Simulation summary

β-gallium(II) sulfide, ultrathin sheet, 2L by LDA => cleavage energy E_cl 0.17 J/m²